First-principles data

VFe6Si5 (vanadium iron silicide) (space group Immm) | r2SCAN | resistivity times mean free path along worst axis 372 ×10⁻¹⁶ Ω m²
Ti-Pt compound TiPt3 (space group Pmmn) | r2SCAN | resistivity times mean free path along worst axis 23.9 ×10⁻¹⁶ Ω m²
Y-Co-Ga compound Y4Co3Ga16 (space group P4/mmm) | r2SCAN | resistivity times mean free path along worst axis 106 ×10⁻¹⁶ Ω m²
Nb5H4 (niobium hydride) (space group I4/m) | r2SCAN | resistivity times mean free path along worst axis 20.1 ×10⁻¹⁶ Ω m²
Ba-Pd-Ag compound Ba3PdAg (space group Cmcm) | r2SCAN | resistivity times mean free path along worst axis 62.2 ×10⁻¹⁶ Ω m²
Ti-Rh-Pd-Sn compound TiRhPdSn (space group I-4m2) | r2SCAN | resistivity times mean free path along worst axis 73.1 ×10⁻¹⁶ Ω m² | spin polarisation of current 5 %
Pd-Pt-Ag compound Pd2PtAg2 (space group R-3m) | r2SCAN | resistivity times mean free path along worst axis 15.1 ×10⁻¹⁶ Ω m² | spin polarisation of current 13 %
Ni5B2 (nickel boride) (space group C2/c) | r2SCAN | resistivity times mean free path along worst axis 15.6 ×10⁻¹⁶ Ω m²
Ce2TaMoN6 (cerium tantalum molybdenum nitride) (space group P21/c) | r2SCAN | resistivity times mean free path along worst axis 27.3 ×10⁻¹⁶ Ω m²
Li2YScAg2In2 (space group P-4m2) | r2SCAN | resistivity times mean free path along worst axis 71.1 ×10⁻¹⁶ Ω m²
VMnP2 (vanadium manganese phosphide) (space group Pmc21) | r2SCAN | resistivity times mean free path along worst axis 54.8 ×10⁻¹⁶ Ω m²
Ba-Au-Zn compound Ba2AuZn3 (space group Fmmm) | r2SCAN | resistivity times mean free path along worst axis 18.4 ×10⁻¹⁶ Ω m²
La-Mg-Zn compound La2Mg6Zn3 (space group P-62m) | r2SCAN | resistivity times mean free path along worst axis 27.6 ×10⁻¹⁶ Ω m²
Ca-Ni-Sn compound CaNiSn (space group C2/m) | r2SCAN | resistivity times mean free path along worst axis 27.7 ×10⁻¹⁶ Ω m²
SmAu2Si2 (space group I4/mmm) | r2SCAN | resistivity times mean free path along worst axis 17.8 ×10⁻¹⁶ Ω m²
Sr2PdZn3Ge4 (strontium palladium zinc germanide) (space group P-4m2) | r2SCAN | resistivity times mean free path along worst axis 37.9 ×10⁻¹⁶ Ω m²
La2In2Ge (lanthanum indium germanide) (space group Cmcm) | r2SCAN | resistivity times mean free path along worst axis 77.3 ×10⁻¹⁶ Ω m² | spin polarisation of current 20 %
Sc-Ni-In compound Sc2NiIn (space group P4/mmm) | r2SCAN | resistivity times mean free path along worst axis 14.7 ×10⁻¹⁶ Ω m²
Sc-Sn compound Sc5Sn4 (space group P63/mcm) | r2SCAN | resistivity times mean free path along worst axis 53.7 ×10⁻¹⁶ Ω m²
MgInSn2Se5 (magnesium indium tin selenide) (space group Cmc21) | r²SCAN+rVV10 | resistivity times mean free path along worst axis 525 ×10⁻¹⁶ Ω m²
Ca2PdN (calcium palladium nitride) (space group Cmcm) | r2SCAN | resistivity times mean free path along worst axis 295 ×10⁻¹⁶ Ω m²
VCuZn2 (space group P4/mmm) | r2SCAN | resistivity times mean free path along worst axis 19.2 ×10⁻¹⁶ Ω m²
Cr-Ru-Rh compound Cr3RuRh4 (space group I4/mmm) | r2SCAN | resistivity times mean free path along worst axis 16.8 ×10⁻¹⁶ Ω m²
FeNiSi2 (space group Cm) | r2SCAN | resistivity times mean free path along worst axis 85.4 ×10⁻¹⁶ Ω m²